Calculated properties

crystal & space group & functional & magnetic moment [Bohr magnetons per atom] \\
\hline
half-Heusler ZrNiGe & F-43m & r2SCAN+rVV10 & 0.00 \\